- the reaction RuOF4* + Zn* → RuOF3* + ZnF* on Ru(0001): rev-vdW-DF2 (remark: this method missed its lab check; the saddle is only one stage's, and another may be higher; DFT didn't follow the whole path; the top lies below the separated reactants or products) activation energy Ea (reference: reactants adsorbed separately) -0.02 eV
- gas-phase reaction SnI2⁻ → SnI + I⁻: ωB97M-V//ωB97X-D3(BJ) (remark: not checked against measurements) ΔE of dissociation at 0 K 1.53 eV
- pair of neutral F and Ne atoms in vacuum, lowest electronic state found, relative to the separate atoms: scalar-relativistic Hartree-Fock (remark: not checked against measurements) interaction energy ΔE_int at 0.07 Å 11655.7 eV, interaction energy ΔE_int at 0.1 Å 6916.2 eV, interaction energy ΔE_int at 0.125 Å 4849.8 eV, interaction energy ΔE_int at 0.15 Å 3572.1 eV, interaction energy ΔE_int at 0.2 Å 2158.3 eV, interaction energy ΔE_int at 0.25 Å 1414.6 eV
- amorphous TiO2 with 4.1 OH/nm², reaction BuSH → SBu* + H* (by S-H scission; BuSH = butanethiol), 1.46 nm² cell: HSE06-D3(BJ)//r2SCAN+rVV10 (remark: not checked against measurements; one patch of a glass that a learned potential made; the product is barely a minimum) energy change of reaction from isolated reactants to adsorbed products -0.89 eV